Calculated properties

AgGaSiSe4 (I-4) by r2SCAN+SOC -> mean atomic volume 25 Å^3/atom
Ge5SSeTe3 (Cm), ε_biax = +2% in the (001) plane, all other strains zero by PBEsol -> lowest optical-branch frequency at the BZ center (negative for an imaginary mode) 34.51 cm⁻¹
HfFeGa5 (P4/mmm) by LAK -> density of states within about 0.2 eV of the Fermi energy 0.326 states/eV per atom
Ti2NbIn (Fm-3m) by LDA -> density of states within about 0.2 eV of the Fermi energy 0.853 states/eV per atom, mean Fermi velocity ⟨vF⟩ 3.643 10⁵ m/s
TiTaNbIr (F-43m) by PET-MAD-S 1.6 (machine-learned potential) -> shear modulus (VRH average) 66.55 GPa, Young's modulus (Voigt–Reuss–Hill average) 176.9 GPa, elastic stiffness constant C11 273.7 GPa, elastic stiffness constant C12 121.8 GPa, elastic stiffness constant C44 60.91 GPa, Hill-averaged Poisson ratio 0.329
ZnAl2Se2S2 (P2) by WC (remark: doubtful: it includes the strain energy of another functional's geometry) -> ΔH_mix relative to ZnAl2Se4 (P-42m) and ZnAl2S4 (P-42m) 5.268 meV/atom
CdGa4P4Se (R3m), +1% axial strain in the [0001] direction by r2SCAN -> static k value 12
GaBiCl6 (P312) by SevenNet-0+D3(BJ) (machine-learned potential) -> heat of formation -1.2 eV atom⁻¹
Sr2Li2HfSe5 (C2/m), under biaxial strain of -1.5% in the (001) plane by PBEsol -> mean atomic volume 23 Å^3/atom
BeZn3S2Se2 (Cmm2) by r2SCAN -> directional harmonic mean hole mass ⟨1/mh*⟩⁻¹ 0.443 mₑ
Au2Al2SSe3 (C2) by HSE06+BSE -> refractive index at λ = 589 nm from the Bethe–Salpeter equation 3.056
CaGeCl4 (C2/m) by vdW-DF2 -> mean atomic volume 28 Å^3/atom